First-principles data

Crystal	Symmetry	System	Method	Enthalpy of solution of Hg substituting for V [eV]	Solution energy of Hg on the V site at saturation [eV]	Misfit volume of substitutional mercury on the vanadium sublattice [Å^3]	Binding energy E$_{bind}$ of the Hg–vacancy pair (Hg on the V sublattice) [eV]
divanadium carbide	P$\bar{3}$m1	dilute Hg impurity	DFT (r2SCAN)	3.97	3.97	7.4	1.96